hexagonal CsSbSn [P6_3mc]; vdW-DF-C09; computed smallest direct gap 0.504 eV